Computed values

Within the RPA on formation and cohesion (on r2SCAN's orbitals), D024 ZrPt3 [P63/mmc, #194] (remark: from hcp Zr) is found to have a formation energy by the RPA of -1.11 eV per atom. In the lab, it shows a formation enthalpy of -552 kJ/mol (298 K).
Within r2SCAN meta-GGA, Ti5Zn2Ga [I4/mmm] is found to have a shear modulus of 65 GPa and a Young's modulus of 164 GPa.
Mg4Se3S [R3m] was studied in r2SCAN meta-GGA, where its net moment equals 0.0 μB/atom.
Within r2SCAN meta-GGA, the (10-11) facet of YPt2B [P6222, #180] is found to have a surface energy of 1.8 J/m2.
Ba2MgSeO6 [Fm-3m, #225] was studied in HSE06 hybrid DFT, where its calculated band gap equals 2.6 eV.
Sr2(CN2)F2 [P-3m1, #164] was studied in r2SCAN meta-GGA, where its volume equals 17 Å³/atom.
The (010) surface of Rb2Te2 [Pbam] was studied in r2SCAN+rVV10, where its ionization energy equals 3.0 eV.
SrCeN2 [R-3m, #166] was studied in r2SCAN meta-GGA, where its shear modulus equals 64 GPa and its Young's modulus equals 163 GPa.